DFT-PBEsol predicts that BiO2 in P42/mnm has a unit cell dimension a of 5.102 Å, a lattice parameter c of 3.524 Å, a calculated density of 8.724 g/cm^3 and a mean distance to the closest neighbouring atom of 2.219 Å.
SevenNet-l3i5 (machine-learned potential) predicts that a sheet of AuBr (+2% biaxial strain in its plane) (remark: doubtful: it relaxed to a cell whose proportions differ from the given one's by over 8%) has a lowest optical phonon frequency at Γ (imaginary shown as negative) of 28.59 cm-1.
DFT (r2SCAN) predicts that AuCu3-type YIn3 has an E_form of -0.54 eV atom⁻¹.
PBE+D3(BJ) predicts that Sn3S5Se in P3m1 has a unit cell dimension a of 3.696 Å, a lattice parameter c of 17.50 Å, a calculated density of 4.775 g/cm^3 and a mean distance to the closest neighbouring atom of 2.602 Å.